| formula | symmetry | system | theory | remark | local spin population from Voronoi analysis [electrons] | spin-up minus spin-down s occupation in the atom's PAW sphere [electrons] | atomic p spin population ρp (PAW sphere) [electrons] | integrated d spin density inside the atomic PAW sphere [electrons] |
|---|---|---|---|---|---|---|---|---|
| diamond cubic Si | Fd-3m | Au on Si's site next to interstitial F, charge 0, spin 1, about Cs symmetry, nucleus: Si with 4 Si at 2.36 Å, 3.72 Å from the atom with the most spin, mean of 2 alike | HSE06 hybrid DFT | the ground state is unsure | 0.022 | 0.002 | 0.007 | 0.001 |